LiLuS2 (R-3m) by r²SCAN+D4 → orientationally averaged electronic relative permittivity εr,∞ 5.463, directionally averaged long-wavelength refractive index 2.337, birefringence n∥ − n⊥ relative to the optic axis -0.221
rhombohedral Cl₆InLi₂Rb (No. 148) by r²SCAN+D3(BJ)-ATM → orientationally averaged electronic relative permittivity εr,∞ 2.515, directionally averaged long-wavelength refractive index 1.586, birefringence n∥ − n⊥ relative to the optic axis -0.094
tetragonal LiO₄RbTe (No. 82) by AM05 → orientationally averaged electronic relative permittivity εr,∞ 2.592, directionally averaged long-wavelength refractive index 1.610, birefringence n∥ − n⊥ relative to the optic axis 0.023
rhombohedral IrLiSe₂ (No. 166), biaxially strained by +1.5% in the (112̄0) plane by GGA-PBEsol (remark: doubtful) → orientationally averaged electronic relative permittivity εr,∞ 14.01, directionally averaged long-wavelength refractive index 3.743
NaMg2InSe3S (Cm) by GGA-PBEsol → orientationally averaged electronic relative permittivity εr,∞ 4.948, directionally averaged long-wavelength refractive index 2.224
cubic Cl₆Cs₂GeZn (No. 225) by r²SCAN (remark: doubtful: the cell's symmetry or starting geometry may have kept it from a lower structure) → orientationally averaged electronic relative permittivity εr,∞ 3.968
tetragonal CdLiNaO₄Ti (No. 82) by r²SCAN → orientationally averaged electronic relative permittivity εr,∞ 3.374, directionally averaged long-wavelength refractive index 1.837, birefringence n∥ − n⊥ relative to the optic axis 0.057
tetragonal AsBiOSr₄ (No. 107) by LDA (remark: doubtful: the k-mesh, or the interpolation on it, may be too coarse) → orientationally averaged electronic relative permittivity εr,∞ 9.824
trigonal Al₂AsIn₄P₅ (No. 156) by GGA-PBEsol (remark: doubtful) → orientationally averaged electronic relative permittivity εr,∞ 10.60, directionally averaged long-wavelength refractive index 3.256
orthorhombic lutetia (No. 62) by r²SCAN+D3(BJ)-ATM → orientationally averaged electronic relative permittivity εr,∞ 4.525, directionally averaged long-wavelength refractive index 2.127; vs experimental value: Lu2O3 (C, Ia-3): refractive index = 1.927 (at 589 nm); Lu2O3 (Ia-3): electronic permittivity = 4
monoclinic ordered AgAl₀.₅Ga₀.₅SeTe (No. 5) by GGA-PBEsol (remark: doubtful) → orientationally averaged electronic relative permittivity εr,∞ 9.798, directionally averaged long-wavelength refractive index 3.130
AlInNb2O8 (Cm) by GGA-PBEsol → orientationally averaged electronic relative permittivity εr,∞ 4.349, directionally averaged long-wavelength refractive index 2.085